First-principles data

formula & case & functional & remark & result \\
\hline
Ge(100)-(2×1), with one H on each dimer atom & etch step (*Ge)2(*GeH)GeBr + HCl(g) → (*Ge)2GeBrCl + *GeH2 (HCl breaking the Ge-Ge dimer bond), 1.28 nm² cell & transition-state theory on HSE06-D3(BJ)//r2SCAN+rVV10 with a ωB97M-V cluster correction & r2SCAN+rVV10 missed its lab check on barriers; a lower path may exist & log10 of the reaction rate per free site in s⁻¹ from the gas phase at 1 Torr and 25 °C -21.9; log10 of the reaction rate per free site in s⁻¹ from the gas phase at 1 Torr and 250 °C -11.1; log10 of the reaction rate per free site in s⁻¹ from the gas phase at 1 Torr and 600 °C -5.3; log10 of the elementary-step rate constant in s⁻¹ from the adsorbed state at T = 25 °C -16.0; log10 of the elementary-step rate constant in s⁻¹ from the adsorbed state at T = 250 °C -3.9 \\
(2×1) Si(100) with one chlorine atom chemisorbed on each atom of the surface dimers & etch step (*O)2(*SiCl)SiCl + Cl2(g) → (*O)2SiCl2 + *SiCl2 (Cl2 breaking the Si-Si dimer bond; O inserted in two of its back bonds), supercell cross-section 1.18 nm² & transition-state theory on RPBE//r2SCAN+rVV10 & r2SCAN+rVV10 missed its lab check on barriers; a lower path may exist & log10 of the reaction rate per free site in s⁻¹ from the gas phase at 1 Torr and 25 °C -21.7; log10 of the reaction rate per free site in s⁻¹ from the gas phase at 1 Torr and 250 °C -11.4; log10 of the reaction rate per free site in s⁻¹ from the gas phase at 1 Torr and 600 °C -5.7 \\
otherwise H-passivated diamond(001)-2×1 & reaction H(g) + CH3* → CH4(g) (abstraction by a radical) at a surface C atom, adjacent C-H group, surface supercell of 1.01 nm² & transition-state theory on ωB97M-V//r2SCAN+rVV10 & r2SCAN+rVV10 missed its lab check on barriers & log10 of the reaction rate per free site in s⁻¹ from the gas at 1 Torr and 700 °C -2.4; log10 of the reaction rate per free site in s⁻¹ from the gas at 1 Torr and 900 °C -1.0; log10 of the reaction rate per free site in s⁻¹ from the gas at 1 Torr and 1100 °C -0.1 \\
OH-terminated α-cristobalite SiO2(101), 4.9 single SiOH/nm² & reaction O-Ga(NMe2)2* + H → O-Ga(NMe2)* + HNMe2 (ligand's removal by a hydrogen atom; following O-H* + Ga(NMe2)3 → O-Ga(NMe2)2* + HNMe2; the grafted Ga is bonded to one O and one OH of the surface), periodic surface cell, 1.63 nm² & transition-state theory on RPBE//r2SCAN+rVV10 & not checked against measurements; the saddle may be that of another motion & log10 of the reaction rate per free site in s⁻¹ from the gas at 1 Torr and 100 °C 2.6; log10 of the reaction rate per free site in s⁻¹ from the gas at 1 Torr and 200 °C 3.2; log10 of the reaction rate per free site in s⁻¹ from the gas at 1 Torr and 300 °C 3.6; log10 of the reaction rate per free site in s⁻¹ from the gas at 1 Torr and 400 °C 3.8 \\